1. spinel ZnSc$_2$S$_4$: strained cells' stresses (r2SCAN+rVV10) P-wave modulus M as provided to AMSET 134 GPa
2. chalcopyrite GaAs$_{0.5}$P$_{0.5}$: strained cells' stresses (r2SCAN+rVV10) P-wave modulus M as provided to AMSET 153 GPa
3. AgInGeSe$_4$ in I$\bar{4}$, no. 82: strained cells' stresses (r2SCAN+rVV10) P-wave modulus M as provided to AMSET 62 GPa
4. Sr$_4$SnN$_4$ (strontium tin nitride) in P$\bar{1}$, no. 2: strained cells' stresses (r2SCAN+rVV10) P-wave modulus M as provided to AMSET 122 GPa
5. NaZn$_2$InTe$_4$ (sodium zinc indium telluride) in I$\bar{4}$2m, no. 121: strained cells' stresses (r2SCAN+rVV10) P-wave modulus M as provided to AMSET 53 GPa
6. RbSbBrF$_3$ in P$\bar{1}$, no. 2: strained cells' stresses (r2SCAN+rVV10) P-wave modulus M as provided to AMSET 36 GPa
7. ordered Mg$_{0.8}$Zn$_{0.2}$Se in R3m, no. 160: strained cells' stresses (r2SCAN) P-wave modulus M as provided to AMSET 78 GPa
8. MgHg$_2$Se$_3$ (magnesium mercury selenide) in Imm2, no. 44: strained cells' stresses (r2SCAN+rVV10) P-wave modulus M as provided to AMSET 71 GPa
9. stillwellite-type BaBAsO$_5$: strained cells' stresses (r2SCAN) P-wave modulus M as provided to AMSET 143 GPa
10. Cd$_2$ZnSe$_3$ (cadmium zinc selenide) in Imm2, no. 44: strained cells' stresses (r2SCAN+rVV10) P-wave modulus M as provided to AMSET 82 GPa
11. As$_2$OS$_2$ in P$\bar{1}$, no. 2: strained cells' stresses (r2SCAN+rVV10) P-wave modulus M as provided to AMSET 40 GPa
12. MgBeGe$_2$As$_4$ in I$\bar{4}$, no. 82, temperature: 900, bands: hse06, carriers: electrons, doping: 19: strained cells' stresses (r2SCAN) P-wave modulus M as provided to AMSET 120 GPa
13. AgScSe$_2$ (silver scandium selenide) in P2$_1$2$_1$2$_1$, no. 19: strained cells' stresses (r2SCAN) P-wave modulus M as provided to AMSET 97 GPa
14. RbSb in P212121, temperature: 600, carriers: holes, doping: 19: DFT (r2SCAN) P-wave modulus M as provided to AMSET 20 GPa
15. Ruddlesden-Popper Ba2PbO4 in I4/mmm: strained cells' stresses (r2SCAN) P-wave modulus M as provided to AMSET 161 GPa
16. Be$_2$PbGeAs$_4$ in I$\bar{4}$, no. 82: strained cells' stresses (r2SCAN) P-wave modulus M as provided to AMSET 130 GPa
17. MgAl2SiN4 in Pmn21, temperature: 900, bands: hse06, carriers: holes, doping: 19: strained cells' stresses (r2SCAN+rVV10) P-wave modulus M as provided to AMSET 364 GPa
18. Zn$_3$In$_2$Se$_6$ (zinc indium selenide) in R3, no. 146: strained cells' stresses (r2SCAN) P-wave modulus M as provided to AMSET 73 GPa
19. Ca$_3$SnSe$_4$ (calcium tin selenide) in R$\bar{3}$m, no. 166, temperature: 600, bands: hse06, carriers: holes, doping: 19: strained cells' stresses (r2SCAN) P-wave modulus M as provided to AMSET 97 GPa
20. AgCd2AlS4 in I-42m: strained cells' stresses (r2SCAN) P-wave modulus M as provided to AMSET 89 GPa
21. AgInTeSe in Cc, no. 9: strained cells' stresses (r2SCAN+rVV10) P-wave modulus M as provided to AMSET 66 GPa
22. In2GeS in I-42d, temperature: 600, carriers: holes, doping: 19: strained cells' stresses (r2SCAN+rVV10) P-wave modulus M as provided to AMSET 85 GPa
23. W$_2$SbAs$_3$O$_{12}$ in Pm, no. 6, temperature: 900, bands: hse06, carriers: electrons, doping: 19: strained cells' stresses (r2SCAN) P-wave modulus M as provided to AMSET 118 GPa
24. ZnAlAsS in R3m: strained cells' stresses (r2SCAN) P-wave modulus M as provided to AMSET 128 GPa
25. InSiSe$_3$ in P$\bar{3}$1m, no. 162: strained cells' stresses (r2SCAN+rVV10) P-wave modulus M as provided to AMSET 58 GPa
26. MgBe$_2$Se$_3$ (magnesium beryllium selenide) in Cc, no. 9: strained cells' stresses (r2SCAN+rVV10) P-wave modulus M as provided to AMSET 116 GPa
27. AgMg2GaS4 in I-42m: strained cells' stresses (r2SCAN) P-wave modulus M as provided to AMSET 91 GPa
28. Ge2SeS in P-1: strained cells' stresses (r2SCAN+rVV10) P-wave modulus M as provided to AMSET 58 GPa
29. PbHfS3 in Pnma, temperature: 300, carriers: electrons, doping: 19: strained cells' stresses (r2SCAN+rVV10) P-wave modulus M as provided to AMSET 72 GPa
30. Mg3ZnS4 in P-43m: strained cells' stresses (r2SCAN+rVV10) P-wave modulus M as provided to AMSET 96 GPa
31. Cd4ZnSe5 in I-4, temperature: 900, bands: hse06, carriers: electrons, doping: 19: strained cells' stresses (r2SCAN) P-wave modulus M as provided to AMSET 77 GPa
32. BeCdSi$_2$As$_4$ in I$\bar{4}$, no. 82: strained cells' stresses (r2SCAN) P-wave modulus M as provided to AMSET 136 GPa